DFT results

Au7Cd2Ga2 (C2/m) | HSE06 hybrid DFT | near-Fermi-level density of states (DOS, window half-width ≈ 0.4 eV) 0.245 states/eV per atom